Relaxed structures from a DFT study of the recoil ejection of N from the surface of initially bare Cu(110), then modified (added N: 8.4 per nm²)

They can include metastable forms, forms that only their symmetry keeps from distorting, and reference structures, such as a clean host or a free molecule. Many lattices were held, and may come from another functional. Learned potentials proposed many of the starting structures, and made any amorphous part.

A slab (64 Cu and 6 N atoms), relaxed in r2SCAN with the first 24 atoms held:
70
Lattice="10.07 0 0 0 7.1206 0 0 0 24" pbc="T T F"
Cu 1.259 1.78 2
Cu 3.776 1.78 2
Cu 6.294 1.78 2
Cu 8.811 1.78 2
Cu 1.259 5.34 2
Cu 3.776 5.34 2
Cu 6.294 5.34 2
Cu 8.811 5.34 2
Cu 0 0 3.259
Cu 2.518 0 3.259
Cu 5.035 0 3.259
Cu 7.552 0 3.259
Cu 0 3.56 3.259
Cu 2.518 3.56 3.259
Cu 5.035 3.56 3.259
Cu 7.552 3.56 3.259
Cu 1.259 1.78 4.518
Cu 3.776 1.78 4.518
Cu 6.294 1.78 4.518
Cu 8.811 1.78 4.518
Cu 1.259 5.34 4.518
Cu 3.776 5.34 4.518
Cu 6.294 5.34 4.518
Cu 8.811 5.34 4.518
Cu 2.528 0 5.794
Cu 5.039 0 5.769
Cu 7.547 0 5.826
Cu 10.055 0 5.802
Cu 2.52 3.56 5.794
Cu 5.039 3.56 5.799
Cu 10.056 3.56 5.773
Cu 7.547 3.56 5.885
Cu 1.263 1.774 7.039
Cu 1.263 5.347 7.039
Cu 3.788 1.795 7.072
Cu 6.3 1.794 7.121
Cu 8.784 1.785 7.101
Cu 3.788 5.325 7.072
Cu 6.3 5.326 7.121
Cu 8.784 5.336 7.101
Cu 0.014 3.56 8.201
Cu 2.512 0 8.309
Cu 4.99 0 8.261
Cu 10.044 0 8.277
Cu 2.527 3.56 8.315
Cu 7.581 0 8.386
Cu 5.051 3.56 8.391
Cu 7.579 3.56 8.582
Cu 6.164 1.603 9.615
Cu 3.778 1.774 9.596
Cu 3.778 5.346 9.596
Cu 6.164 5.518 9.615
Cu 1.217 1.782 9.706
Cu 1.217 5.338 9.706
N 1.1 0.001 9.987
N 1.192 3.561 10.017
N 7.658 3.56 10.615
Cu 9.489 3.56 10.551
Cu 9.499 0 10.801
Cu 2.71 0 11.01
Cu 2.764 3.56 11.044
Cu 5.877 3.56 11.204
Cu 7.844 1.802 11.304
Cu 7.844 5.319 11.304
Cu 6.057 0 11.625
N 7.917 0 11.729
N 4.232 0 12.073
Cu 4.25 1.779 12.086
N 4.259 3.56 12.14
Cu 4.25 5.341 12.086
